beta1-Cu3Al, +0.75% equibiaxial strain in (110) by WC -> volume 12.1 Å^3/atom